Within rev-vdW-DF2, Pb2Si3C4Ge (P3m1) (+1.5% biaxial strain in the (0001) plane) is found to have a lattice parameter a of 3.245 angstrom, a cell parameter along the c axis of 17.07 angstrom, a calculated density of 6.607 g/cm^3, an average nearest-neighbor distance of 2.081 angstrom, a minimum first-shell coordination distance d_min of Si of 1.854 angstrom and a first-shell Si bond distance (max.) of 1.967 angstrom.